{"formula": "BaSrIrSi", "sg": "R3m, rhombohedral", "xc": "r2SCAN+rVV10", "plasma frequency ω_p [eV]": 3.48, "r.m.s. Fermi speed [×10⁵ m/s]": 4.22, "electrical resistivity times electron MFP [×10⁻¹⁶ Ω m²]": 18.4, "minimum unscreened plasma frequency [eV]": 1.42, "maximum plasma energy ħω_p [eV]": 4.15, "best-axis ρλ [×10⁻¹⁶ Ω m²]": 13.3}